Simulation summary

Formula	System	Theory	Remark	Result
Si(111) with an on-top H monolayer (one per top Si) plus an additional 2.6 HF per nm²	recoil ejection of H from the surface, H coordinated to 1 Si of the surface and sitting 1.44 Å below the top atom, one run after a 3.88 eV kick straight out along the normal, lateral cell area 1.15 nm², 0 K	r2SCAN molecular dynamics	-	ΔE_pot at 2.07 fs 1.06 eV; ΔE_pot at 4.73 fs 2.46 eV; ΔE_pot at 8.63 fs 3.18 eV; ΔE_pot at 14.07 fs 3.47 eV
clean W(110)	one impact of a neutral 25 eV Ar atom, normally incident on a substrate at 0 K, aimed 0.1 Å off the center of the widest hollow among the outermost atoms, along a line 1.57 and 1.73 Å from two top-layer tungsten atoms, depths from the outermost substrate atom, negative on the vacuum side	r2SCAN molecular dynamics	one trajectory, not a mean	ΔE_pot at 1.2 fs -0.02 eV; ΔE_pot at 7.1 fs 0.05 eV; ΔE_pot at 13 fs 0.49 eV; ΔE_pot at 19.1 fs 1.88 eV; ΔE_pot at 25.4 fs 5.61 eV; ΔE_pot at 33 fs 15.31 eV
fluorinated monoclinic HfO2(001), with 7.6 bridging F per nm²	recoil ejection of F from the surface, kick 25° from the outward normal at a random open azimuth to the F atom, which has 2 F-Hf bonds to the surface and is outermost, 1.06 nm² cell at 0 K, one trajectory after a recoil of 9.732 eV	r2SCAN molecular dynamics	the fragment may still share charge with the slab where its flight was stopped	ΔE_pot at 6.46 fs 1.22 eV; ΔE_pot at 12.52 fs 2.80 eV; ΔE_pot at 19.29 fs 4.06 eV; ΔE_pot at 28.14 fs 5.09 eV; ΔE_pot at 37.97 fs 5.77 eV; ΔE_pot at 47.07 fs 6.14 eV